The band of the Hf-F stretch of F bonded to Hf and Mo (mixed with the Hf-F stretch of F bonded to two Hf; the 3rd highest in wavenumber of 3 such; one mode per cell) at the reacting site after the step MoF6 → MoF5* + F* on (-111)-oriented monoclinic HfO2 with a bare surface (supercell cross-section 1.3 nm²) was studied in rev-vdW-DF2 (remark: not checked against measurements; other bonds also changed, which the equation doesn't show; the product may have lower forms; less sure, as it couples to atoms that were held), where its IR intensity per cell with the field normal to the surface equals 24 km/mol.
Within r2SCAN+rVV10, the band of the rock of CH3 bonded to Si (mixed with the antisymmetric Si-C stretch of CH3 bonded to Si; the 3rd highest in wavenumber of 3 such; 2 modes per cell) at the reacting site before the step O-SiMe3* + Al2Me6 → O-Al2Me5* + SiMe4 (earlier: SiMe3(NMe2) binds at O-H and loses NMe2 as HNMe2) on hydroxylated α-Al2O3(0001) (15.3 bridging OH/nm²) (supercell cross-section 1.4 nm²) is found to have a band composition (share of the assigned motion) of 49 %.
The band of the O-C stretch of CH2 bonded to C and O (the highest in wavenumber of 3 such; one mode per cell) at the reacting site after the step O-H* + Hf(OEt)4 → O-Hf(OEt)3* + EtOH on alpha-cristobalite SiO2 (101) surface carrying 4.9 × 10¹⁴ single silanols/cm² (supercell cross-section 1.6 nm²) was studied in rev-vdW-DF2 (remark: the product may have lower forms), where its mean length of the bonds involved in the stretch equals 1.415 Å.
A Ga atom (bonded to 4 O; 3.81 Å from the defect) at interstitial H (charge +1; as a hydroxyl; nearest metals Ga at 2.3 Å, Ga at 2.4 Å, Ga at 2.6 Å, Zn at 2.6 Å and Zn at 3.0 Å) in amorphous gallium zinc oxide with an atomic Ga:Zn ratio of 2:1 was studied in HSE06 on r2SCAN geometries (remark: such values missed their lab check; a learned potential made the glass), where its ⁷¹Ga quadrupolar coupling constant C_Q equals 20.0 MHz.
the Ru(10-10) surface carrying 1.1 adsorbed hydrogen atoms per nm², with no termination before adsorption (0.92 nm^2 surface supercell) was studied in r2SCAN+rVV10 (remark: from a provisional projection; r2SCAN+rVV10's magnetism here may be an artefact), where its initial-state average ICOHP of the back bonds to Ru left unbroken, for surface Ru that gains 1 added H neighbours equals -1.64 eV and its post-modification mean ICOHP of surviving Ru-Ru back bonds at surface Ru bonded to 1 added H equals -1.55 eV.
Within PBEsol on HSE06 geometries, the silicon-hydrogen pair (Si_{Ga}–H_{i}) in GaAs (charge +1, spin 1/2, about C3v symmetry, nucleus: As with 4 Ga at 2.43 to 2.46 Å, 3.66 Å from the atom with the most spin, mean of 3 alike) (remark: this charge is never the stable one) is found to have a quadrupole coupling constant e²qQ/h of ⁷⁵As of -5.88 MHz and an integrated spin magnetization in the atom's Voronoi volume of 0.024 electrons.
Within r2SCAN ΔSCF, the chlorine-oxygen pair (Cl_{C}–O_{i}) in 4H-SiC (4H polytype, charge +3, on the C site with 4 Si at 1.88 to 1.90 Å, atom: Cl with 4 Si at 2.25 to 2.34 Å and 1 O at 2.55 Å, part of the defect) (remark: such values missed their lab check, which had only other elements) is found to have a Cl 2p core-level binding energy shift relative to substitutional Cl on the C site in charge state +3 of -0.04 eV, an initial-state Cl 2p binding-energy shift with respect to the Cl_C defect with charge +3 of -0.04 eV and a Cl 2p XPS shift due to final-state effects (referenced to chlorine substituting for carbon in the +3 charge state) of 0.00 eV.
the aqueous-phase Si-C oxidation of Si(OH)F2-CH2SiH3 (cluster model of either SiC or SiCO) by HO2⁻ (1 M etchant, +3 explicit H2O, multi-step oxidation) was studied in LC-ωPBE-D3(BJ)/SMD//B3LYP-D4 (remark: this method missed its lab check; B3LYP-D4 and ωB97M-V disagree, so the saddle may be misplaced), where its Δ‡G at 25 °C (greatest increase from the reactants or any preceding local minimum, counting those off the path) equals 149.3 kJ/mol and its log10 of the per-bond transition state theory rate in s⁻¹ at 25 °C in 1 M etchant equals -13.4.
Within DFT-HSE06, the manganese-nitrogen pair (Mn_{Ga}–N_{i}) in GaN (charge 0, spin 5/2, about C1 symmetry, nucleus: Mn with 5 N at 1.89 to 2.07 Å, part of the defect and with the most spin) (remark: a state with opposed spins is lower; not HSE06's ground state) is found to have an integrated spin magnetization in the atom's Voronoi volume of 3.903 electrons, an integrated s spin density inside the atomic PAW sphere of 0.024 electrons, a p-projected spin magnetization within the atom's PAW sphere of 0.065 electrons and an atomic d spin population ρ_d (PAW sphere) of 3.721 electrons.
The removal of one surface atom as NH3(g) on AlN(10-10) with one OH on each top Al and one H on each top N, after adsorption of 6.5 HCl per nm² (0.93 nm^2 surface supercell) was studied in r2SCAN+rVV10 (remark: not checked against measurements; a rebuilt layer, which a real surface needn't reach; an upper bound; the starting surface has a lower form), where its lowest removal energy found among the sites, with any ligands supplied by the surface equals 0.68 eV.
Within G0W0@ωB97X-D3(BJ)//ωB97X-D3(BJ), gaseous AlH(SiH3) (name: hydrido(silyl)aluminium) (remark: not checked against measurements) is found to have a binding energy of occupied level 1, counted from the highest, with levels of like energy grouped of 7.7 eV, a binding energy of occupied level 2, counted from the highest, with levels of like energy grouped of 10.0 eV, a binding energy of occupied level 3, counted from the highest, with levels of like energy grouped of 10.4 eV, a binding energy of occupied level 4, counted from the highest, with levels of like energy grouped of 12.5 eV, a binding energy of occupied level 5, counted from the highest, with levels of like energy grouped of 13.2 eV and a binding energy of occupied level 6, counted from the highest, with levels of like energy grouped of 13.8 eV.
Within vdW-DF2, aniline adsorbed on bare tetragonal W2N(001), of the β-Mo2N type (molecularly adsorbed at 0.68 per nm²) (remark: the same calculation in r2SCAN+rVV10 missed its lab check; the surface is metastable, as it has a lower form) is found to have an adsorbate binding energy E_b (more negative = stronger binding) of -1.74 eV.
Within DFT-r2SCAN, a Ga atom (bonded to 4 O; 2.50 Å from the defect) at interstitial H (charge +1; as a hydroxyl; nearest metals Ga at 2.4 Å, Ga at 2.4 Å, Ga at 2.5 Å, Ga at 2.5 Å and Ga at 2.6 Å) in non-crystalline Ga2O3 (remark: not checked against measurements; a learned potential made the glass; without the cell's charged background, about 0.2 eV higher per unit of positive charge; with the core hole its sign may differ) is found to have a Ga 1s XPS binding energy shift (initial-state approximation) referenced to the mean of all Ga sites in the defect-free film of -0.08 eV and an initial-state Ga 1s core-level shift (CLS) from the same atom's binding energy in the pristine structure of 0.17 eV.
Within r2SCAN on HSE06 geometries, the gold-indium pair (Au_{Si}–In_{Si}) in Si (charge 0, spin 1, about C3v symmetry, nucleus: Au with 3 Si at 2.40 to 2.41 Å and 1 In at 2.75 Å, part of the defect and with the most spin) (remark: the ground state is unsure) is found to have an integrated spin magnetization in the atom's Voronoi volume of 0.282 electrons.
the Ir(111)/double-layer graphene coincidence interface containing Co (one solute atom per 0.83 nm², matched at 13:16 surface cells, rotated by 13.9°, graphene strained by -0.5% and -0.5%) was studied in RPBE+D4 (remark: the same calculation in r2SCAN missed its lab check; an idealized interface, with no sites tried inside the graphene), where its Rice-Wang work-of-separation change ΔW_sep per segregated atom ending up on the exposed graphene (positive if strengthening) equals 4.65 eV.
An H atom (of a hydroxyl; nearest O at 0.971 and 2.30 Å; its O has Ga at 1.93 Å (which has 5 O), In at 2.25 Å (6 O)) at interstitial H (charge +1; as a hydroxyl; nearest metals Ga at 2.3 Å, Ga at 2.6 Å, In at 2.7 Å, Zn at 3.2 Å and In at 3.2 Å) in amorphous phase of In-Ga-Zn-O with 4:1:1 cation stoichiometry was studied in HSE06 on r2SCAN geometries (remark: such values missed their lab check, which had only other elements; a learned potential made the glass), where its ²H C_Q equals 0.285 MHz and its EFG tensor asymmetry equals 0.08.